Simulation summary

Q: What does DFT-r2SCAN give for a (110) slab of C2 Hf1 Zr1 (#123) (remark: on (110), O next to Hf, H to C and Hf)?
A: The r2SCAN E_act for H2O_ads dissociation is 0.26 eV and the E_TS(H2O dissociation, r²SCAN) is -0.43 eV.

Task: estimate the DFT-r2SCAN result for a (010) slab of N1 Ti4 (#53) (remark: on (010), next to Ti).
Answer: r2SCAN E_act for H2O_ads dissociation 0.17 eV, E_ads(dissociated H2O, adjacent fragments, r2SCAN) -3.66 eV and E_TS(H2O dissociation, r²SCAN) -1.071 eV

Task: estimate the DFT-r2SCAN result for a (100) slab of N8 Ti7 Zr1 (#225) (remark: on the TiN side of (100), O next to Ti, H to N and Ti).
Answer: r2SCAN E_act for H2O_ads dissociation 0.25 eV and E_TS(H2O dissociation, r²SCAN) -0.38 eV

Task: estimate the DFT-r2SCAN result for a (0001) slab of In4 Li5 (#164) (remark: on (0001), O next to Li, H to In and Li).
Answer: r2SCAN E_act for H2O_ads dissociation 0.44 eV, E_ads(dissociated H2O, adjacent fragments, r2SCAN) -1.35 eV and E_TS(H2O dissociation, r²SCAN) -0.243 eV

Task: estimate the DFT-r2SCAN result for a (130) slab of N1 Sn1 Zr3 (#63) (remark: on (130), next to Zr).
Answer: r2SCAN E_act for H2O_ads dissociation 0.27 eV, E_ads(dissociated H2O, adjacent fragments, r2SCAN) -2.78 eV and E_TS(H2O dissociation, r²SCAN) -0.685 eV

Task: estimate the DFT-r2SCAN result for a (10-10) slab of Sn1 Ta8 (#148) (remark: on (10−10), next to Ta).
Answer: r2SCAN E_act for H2O_ads dissociation 0.27 eV, E_TS(H2O dissociation, r²SCAN) -0.684 eV and E_ads(dissociated H2O, adjacent fragments, r2SCAN) -3.10 eV

Q: What does DFT-r2SCAN give for a (101) slab of Ge1 Mn1 Zr1 (#62) (remark: on (101), O next to Zr, H to Mn and Zr)?
A: The r2SCAN E_act for H2O_ads dissociation is 0.34 eV and the E_TS(H2O dissociation, r²SCAN) is -0.671 eV.

Q: What does DFT-r2SCAN give for a (100) slab of Ir1 Nb1 (#51) (remark: on (100), O next to Nb, H to Ir and Nb)?
A: The r2SCAN E_act for H2O_ads dissociation is 0.22 eV, the E_ads(dissociated H2O, adjacent fragments, r2SCAN) is -2.07 eV and the E_TS(H2O dissociation, r²SCAN) is -0.746 eV.

Q: What does DFT-r2SCAN give for a (100) slab of Bi2O2Te (bismuth oxytelluride) (#139) (remark: on (100), O next to Bi, H to O)?
A: The r2SCAN E_act for H2O_ads dissociation is 0.35 eV, the E_TS(H2O dissociation, r²SCAN) is -0.242 eV and the E_ads(dissociated H2O, adjacent fragments, r2SCAN) is -0.37 eV.

Q: What does DFT-r2SCAN give for a (100) slab of Nd3 Pd5 Sn5 (#12) (remark: on the Nd side of (100), O next to Nd, H to Nd and Sn)?
A: The r2SCAN E_act for H2O_ads dissociation is 0.66 eV and the E_TS(H2O dissociation, r²SCAN) is -0.203 eV.

Q: What does DFT-r2SCAN give for a (110) slab of Ge1 Os1 Ti1 (#46) (remark: on the Ti2Os side of (110), next to Ti)?
A: The r2SCAN E_act for H2O_ads dissociation is 0.07 eV and the E_TS(H2O dissociation, r²SCAN) is -1.006 eV.

Task: estimate the DFT-r2SCAN result for a (001) slab of Mn2 N1 Zn1 (#63) (remark: on (001), next to Mn and Zn).
Answer: r2SCAN E_act for H2O_ads dissociation 0.64 eV, activation barrier E_a for dissociative adsorption of H2O(g) calculated with the r2SCAN functional 0.19 eV, E_ads(dissociated H2O, adjacent fragments, r2SCAN) -1.19 eV and E_TS(H2O dissociation, r²SCAN) 0.187 eV

Q: What does DFT-r2SCAN give for a (210) slab of Ni1 Si1 V1 (#62) (remark: on (210), O next to V, H to Ni and V)?
A: The r2SCAN E_act for H2O_ads dissociation is 0.82 eV, the E_ads(dissociated H2O, adjacent fragments, r2SCAN) is -1.69 eV and the E_TS(H2O dissociation, r²SCAN) is -0.054 eV.

Q: What does DFT-r2SCAN give for a (101) slab of tetragonal TiIr (remark: on (101), O next to Ti, H to Ir and Ti)?
A: The r2SCAN E_act for H2O_ads dissociation is 0.26 eV, the E_ads(dissociated H2O, adjacent fragments, r2SCAN) is -1.98 eV and the E_TS(H2O dissociation, r²SCAN) is -0.759 eV.

Task: estimate the DFT-r2SCAN result for the (10-10) surface of ScNi5 (P6/mmm) (remark: on the ScNi side of (10−10), next to Ni and Sc).
Answer: r2SCAN E_act for H2O_ads dissociation 0.26 eV, E_ads(dissociated H2O, adjacent fragments, r2SCAN) -2.67 eV and E_TS(H2O dissociation, r²SCAN) -0.633 eV

Task: estimate the DFT-r2SCAN result for a (10-14) slab of Mg1 O1 Sc2 (#166) (remark: on (10−14), nearest to Mg and Sc).
Answer: r2SCAN E_act for H2O_ads dissociation 0.09 eV, E_TS(H2O dissociation, r²SCAN) -0.73 eV and E_ads(dissociated H2O, adjacent fragments, r2SCAN) -3.15 eV

Q: What does DFT-r2SCAN give for a (131) slab of Mn1 Ni5 (#65) (remark: on (131), O next to Mn, H to Mn and Ni)?
A: The r2SCAN E_act for H2O_ads dissociation is 0.76 eV, the activation barrier E_a for dissociative adsorption of H2O(g) calculated with the r2SCAN functional is 0.20 eV and the E_TS(H2O dissociation, r²SCAN) is 0.201 eV.

Q: What does DFT-r2SCAN give for a (001) slab of Ge3 Ni4 Sn1 (#11) (remark: on the Ge side of (001), nearest to Ge and Ni)?
A: The r2SCAN E_act for H2O_ads dissociation is 1.05 eV, the activation barrier E_a for dissociative adsorption of H2O(g) calculated with the r2SCAN functional is 0.56 eV, the E_ads(dissociated H2O, adjacent fragments, r2SCAN) is -0.58 eV and the E_TS(H2O dissociation, r²SCAN) is 0.555 eV.

Q: What does DFT-r2SCAN give for a (0001) slab of In3 Sc10 Te3 (#189) (remark: on the Sc side of (0001), O next to Sc, H to In and Sc)?
A: The r2SCAN E_act for H2O_ads dissociation is 0.41 eV and the E_TS(H2O dissociation, r²SCAN) is -0.638 eV.

Q: What does DFT-r2SCAN give for a (010) slab of Fe6 Ga6 Mn1 (#71) (remark: on the Ga side of (010), next to Fe)?
A: The r2SCAN E_act for H2O_ads dissociation is 0.65 eV, the activation barrier E_a for dissociative adsorption of H2O(g) calculated with the r2SCAN functional is 0.17 eV, the E_ads(dissociated H2O, adjacent fragments, r2SCAN) is -1.65 eV and the E_TS(H2O dissociation, r²SCAN) is 0.17 eV.

Q: What does DFT-r2SCAN give for a (110) slab of Co7 Fe9 (#221) (remark: on the Fe5Co3 side of (110), O next to Fe, H to Co and Fe)?
A: The r2SCAN E_act for H2O_ads dissociation is 0.55 eV, the E_ads(dissociated H2O, adjacent fragments, r2SCAN) is -1.87 eV and the E_TS(H2O dissociation, r²SCAN) is -0.041 eV.

Q: What does DFT-r2SCAN give for a (010) slab of La3 Sn4 (#63) (remark: on (010), nearest to La and Sn)?
A: The r2SCAN E_act for H2O_ads dissociation is 0.42 eV, the E_ads(dissociated H2O, adjacent fragments, r2SCAN) is -1.29 eV and the E_TS(H2O dissociation, r²SCAN) is -0.473 eV.

Q: What does DFT-r2SCAN give for a (001) slab of Al2 Au1 Ba1 Ge1 (#107) (remark: on the first side of (001), O next to Ba, H to Au and Ba)?
A: The r2SCAN E_act for H2O_ads dissociation is 0.52 eV and the E_TS(H2O dissociation, r²SCAN) is -0.306 eV.

Q: What does DFT-r2SCAN give for a (112) slab of Ni1 Zn3 (#139) (remark: on (112), O next to Zn, H to Ni)?
A: The r2SCAN E_act for H2O_ads dissociation is 0.93 eV, the activation barrier E_a for dissociative adsorption of H2O(g) calculated with the r2SCAN functional is 0.68 eV, the E_ads(dissociated H2O, adjacent fragments, r2SCAN) is -0.63 eV and the E_TS(H2O dissociation, r²SCAN) is 0.684 eV.

Q: What does DFT-r2SCAN give for a (11-3) slab of Ag13 Ga5 (#6) (remark: on the AgGa side of (11−3), O next to Ag, H to Ag and Ga)?
A: The r2SCAN E_act for H2O_ads dissociation is 1.19 eV, the activation barrier E_a for dissociative adsorption of H2O(g) calculated with the r2SCAN functional is 0.85 eV, the E_ads(dissociated H2O, adjacent fragments, r2SCAN) is 0.41 eV and the E_TS(H2O dissociation, r²SCAN) is 0.852 eV.

Task: estimate the DFT-r2SCAN result for the (0001) surface of Ti5Al2C3 (R-3m) (remark: on the Al side of (0001), nearest to Al).
Answer: r2SCAN E_act for H2O_ads dissociation 0.48 eV and E_TS(H2O dissociation, r²SCAN) -0.104 eV

Q: What does DFT-r2SCAN give for the (001) surface of Ta4Mo3Fe (Pmmm) (remark: on the TaFe side of (001), O nearest to Ta, H to Fe)?
A: The r2SCAN E_act for H2O_ads dissociation is 0.37 eV and the E_TS(H2O dissociation, r²SCAN) is -0.42 eV.